* P21/m Y2S3(10-1) on F-43m CdTe(110): r²SCAN+rVV10 work of separation 0.429 J/m², shortest distance across 2.50 Å, interface dipole -0.173 eV
* TiN contact to ZnTe (001): r²SCAN with HSE06 band edges (remark: this method failed a lab check: a barrier's change between two contacts on one III–V crystal; this method failed a lab check: a barrier's change between two nitrides or other such compounds on Si or Ge) electron barrier 1.40 eV, hole barrier 0.559 eV
* orthorhombic Pd7Se4 (100)/cubic Cs2TeCl6 (100): r²SCAN+rVV10 shortest distance across 2.46 Å
* 2D heterostructure WSe2/WSeS: r²SCAN+rVV10 with HSE06 band edges electron barrier from the lower sheet into the upper 0.460 eV
* amorphous Ta0.7Al0.3O2.2 on a 4H-SiC substrate: r²SCAN with hybrid band edges (remark: a learned potential made the glass) hole barrier 2.63 eV
* monoclinic ZrO2 (11-1)/orthorhombic Ag3PS4 (100), fit 2: r²SCAN+rVV10 work of separation 0.728 J/m², shortest distance across 2.17 Å, interface dipole -0.267 eV
* monoclinic Ba2Bi2O5 in P21/c: r2SCAN formation energy -2.09 eV per atom
* 2D heterostructure MgPSe3/SnS2: HSE06 with r²SCAN's spin-orbit shift computed lower sheet's gap 2.46 eV, computed upper sheet's gap 3.04 eV
* cubic MgS (100)/tetragonal CuGaS2 (101), fit 2: r²SCAN+rVV10 work of separation 0.364 J/m², shortest distance across 2.29 Å, interface dipole -0.814 eV
* rhombohedral Bi2Te3 (0001)/monoclinic BaO2H2 (001) heterojunction: r²SCAN+rVV10 with HSE06 band edges valence offset (film less substrate) 0.513 eV, conduction offset (film less substrate) -5.70 eV
* cubic Pb (111)/cubic Cu (111), fit 4: r²SCAN+rVV10 work of separation 1.87 J/m², shortest distance across 2.64 Å, contact potential -1.09 eV
* cubic Cs2SnCl6 (111)/trigonal SrMg2As2 (0001) heterojunction: r²SCAN+rVV10 with HSE06 band edges valence offset (film less substrate) -2.78 eV, conduction offset (film less substrate) -0.723 eV